First-principles data

| Compound | Space group | Functional | Result |
|---|---|---|---|
| Au₃CuAg₂ | C2/m | EAM (force field) | lowest optical phonon at the zone centre (negative if imaginary) 70.89 cm⁻¹ |
| Y₅Ge₂O₁₂ | C2/m | WC | calculated band gap 0.00 eV |